Calculated properties

LDA predicts that yttrium monoselenide [#225] (lattice fixed to that of YPo) has a D(E) averaged from about 0.2 eV below to about 0.2 eV above E_F of 0.716 states/eV per atom and a mean carrier speed at the Fermi energy of 6.322 10⁵ m/s.
PBEsol gives rock-salt InAs [Fm-3m] a D(E) averaged from about 0.2 eV below to about 0.2 eV above E_F of 0.566 states/eV per atom and a mean carrier speed at the Fermi energy of 8.433 10⁵ m/s.
WC gives iron(II) telluride [#194] a D(E) averaged from about 0.2 eV below to about 0.2 eV above E_F of 1.019 states/eV per atom, a mean carrier speed at the Fermi energy of 3.035 10⁵ m/s, a spin polarisation of the electronic states near the Fermi level of -44.44 % and a largest local spin magnetic moment μ_spin of 2.298 μ_B. Measurements on FeTe (P4/nmm) find an ordered moment of 2.3 μB (for Fe, approximate).
r2SCAN-L predicts that Fe₂Co₃Pt₂Ni [#25] has a D(E) averaged from about 0.2 eV below to about 0.2 eV above E_F of 0.751 states/eV per atom, a spin polarisation of the electronic states near the Fermi level of -63.98 % and a largest local spin magnetic moment μ_spin of 2.849 μ_B.
r2SCAN gives Cu₇Pd₂ [#162] a D(E) averaged from about 0.2 eV below to about 0.2 eV above E_F of 0.337 states/eV per atom.
r2SCAN gives AgCu2HfSe4 [I-42m] a D(E) averaged from about 0.2 eV below to about 0.2 eV above E_F of 0.899 states/eV per atom.
HSE06 gives VGa₂ [#180] a D(E) averaged from about 0.2 eV below to about 0.2 eV above E_F of 0.440 states/eV per atom.
HSE06 gives tetragonal dichromium boride (-2% biaxial strain parallel to (001)) a D(E) averaged from about 0.2 eV below to about 0.2 eV above E_F of 0.398 states/eV per atom, a strain energy per atom of 14.43 meV atom⁻¹ and a ⟨σ_∥⟩ (tension positive) of -12.71 GPa.
WC predicts that LiSc₄Ru₂ [#166] has a D(E) averaged from about 0.2 eV below to about 0.2 eV above E_F of 0.691 states/eV per atom.
PBEsol predicts that TaW₂N₃ [#155] has a D(E) averaged from about 0.2 eV below to about 0.2 eV above E_F of 0.454 states/eV per atom, a shear modulus (VRH average) of 204.8 GPa, a polycrystalline Young's modulus (Hill) of 522.9 GPa, a c11 of 677.2 GPa, a c12 of 206.5 GPa and a c13 of 245.2 GPa.
r2SCAN predicts that V₇Ge [#200] has a D(E) averaged from about 0.2 eV below to about 0.2 eV above E_F of 0.873 states/eV per atom, a shear modulus (VRH average) of 92.40 GPa, a polycrystalline Young's modulus (Hill) of 239.2 GPa, a c11 of 316.0 GPa, a c12 of 132.6 GPa and a c44 of 92.87 GPa.
PBEsol predicts that Sc₃CuAu [#10] has a D(E) averaged from about 0.2 eV below to about 0.2 eV above E_F of 1.050 states/eV per atom, a shear modulus (VRH average) of 33.10 GPa, a polycrystalline Young's modulus (Hill) of 87.96 GPa, a Poisson's ratio (Voigt–Reuss–Hill average) of 0.329, a polycrystalline longitudinal elastic wave velocity v_l of 4.478 km/s and an aggregate shear-wave velocity V_S of 2.261 km/s.
PBEsol gives Ba₂HfTaO₆ [#123] (+2% biaxial strain parallel to (110)) a D(E) averaged from about 0.2 eV below to about 0.2 eV above E_F of 0.237 states/eV per atom, a strain energy per atom of 12.72 meV atom⁻¹ and a ⟨σ_∥⟩ (tension positive) of 7.253 GPa.
HSEsol gives HfZr₃Sn₂As₂ [#156] a D(E) averaged from about 0.2 eV below to about 0.2 eV above E_F of 0.530 states/eV per atom.
optB86b-vdW+SOC gives NbRh2Co [P4/mmm] a D(E) averaged from about 0.2 eV below to about 0.2 eV above E_F of 0.703 states/eV per atom.
PBEsol predicts that BaPt₃Ge [#107] (lattice fixed to that of BaAu₃Ge) has a D(E) averaged from about 0.2 eV below to about 0.2 eV above E_F of 0.630 states/eV per atom.
BEEF-vdW gives IrSn₂ [#140] (lattice fixed to that of CoSn₂) a D(E) averaged from about 0.2 eV below to about 0.2 eV above E_F of 0.302 states/eV per atom.
optB88-vdW predicts that Hf₃Cu [#221] (remark: doubtful) has a D(E) averaged from about 0.2 eV below to about 0.2 eV above E_F of 1.303 states/eV per atom and a mean carrier speed at the Fermi energy of 2.580 10⁵ m/s.
LAK predicts that ScMn₂B₆ [#71] has a D(E) averaged from about 0.2 eV below to about 0.2 eV above E_F of 0.298 states/eV per atom, a spin polarisation of the electronic states near the Fermi level of -19.25 % and a largest local spin magnetic moment μ_spin of 2.027 μ_B.
PBEsol gives Hf3In [P63/mmc] a D(E) averaged from about 0.2 eV below to about 0.2 eV above E_F of 0.844 states/eV per atom.
r2SCAN predicts that TiVGe₂ [#25] (+1.5% biaxial strain parallel to (100)) has a D(E) averaged from about 0.2 eV below to about 0.2 eV above E_F of 0.589 states/eV per atom, a mean carrier speed at the Fermi energy of 4.487 10⁵ m/s, a strain energy per atom of 3.862 meV atom⁻¹ and a ⟨σ_∥⟩ (tension positive) of 3.238 GPa.
r2SCAN+SOC gives Pd₂CuSn₄ [#166] (+3% biaxial strain parallel to (112̄0)) a D(E) averaged from about 0.2 eV below to about 0.2 eV above E_F of 0.368 states/eV per atom.
PBEsol predicts that GaAg3 [P63/mmc] has a D(E) averaged from about 0.2 eV below to about 0.2 eV above E_F of 0.287 states/eV per atom.
PBEsol predicts that Co₂PdFe₄ [#107] (+1.6% (110) biaxial strain, out-of-plane dimension fixed) has a D(E) averaged from about 0.2 eV below to about 0.2 eV above E_F of 0.703 states/eV per atom, a spin polarisation of the electronic states near the Fermi level of -43.25 %, a largest local spin magnetic moment μ_spin of 2.843 μ_B, a strain energy per atom of 8.128 meV atom⁻¹ and a ⟨σ_∥⟩ (tension positive) of 6.865 GPa.
r2SCAN gives HfTa₄C₃N [#8] a D(E) averaged from about 0.2 eV below to about 0.2 eV above E_F of 0.412 states/eV per atom.
SOGGA predicts that SmSeF [#166] has a D(E) averaged from about 0.2 eV below to about 0.2 eV above E_F of 2.678 states/eV per atom, a spin polarisation of the electronic states near the Fermi level of 99.83 % and a largest local spin magnetic moment μ_spin of 5.183 μ_B.
HSE06 gives ScP [P63/mmc] a D(E) averaged from about 0.2 eV below to about 0.2 eV above E_F of 0.085 states/eV per atom.
r2SCAN gives Ag₃Co₅ [#25] a D(E) averaged from about 0.2 eV below to about 0.2 eV above E_F of 0.687 states/eV per atom, a spin polarisation of the electronic states near the Fermi level of -63.07 % and a largest local spin magnetic moment μ_spin of 1.994 μ_B.
PBEsol predicts that PdCoNiAuIn₆ [#6] (-3% biaxial strain parallel to (001)) has a D(E) averaged from about 0.2 eV below to about 0.2 eV above E_F of 0.365 states/eV per atom and a ⟨σ_∥⟩ (tension positive) of -5.260 GPa.
TM gives Sc₄C₃P [#166] a D(E) averaged from about 0.2 eV below to about 0.2 eV above E_F of 0.606 states/eV per atom.
LDA predicts that USn3 [Pm-3m] (remark: not the ground state; doubtful: a missing or small moment may come from starting with too little spin, or none) has a D(E) averaged from about 0.2 eV below to about 0.2 eV above E_F of 1.637 states/eV per atom, a mean carrier speed at the Fermi energy of 2.134 10⁵ m/s and a largest local spin magnetic moment μ_spin of 0.001 μ_B.
HSEsol predicts that MnRu₂PdCo₂ [#99] (remark: not the ground state) has a D(E) averaged from about 0.2 eV below to about 0.2 eV above E_F of 0.444 states/eV per atom, a spin polarisation of the electronic states near the Fermi level of -17.74 % and a largest local spin magnetic moment μ_spin of 3.893 μ_B.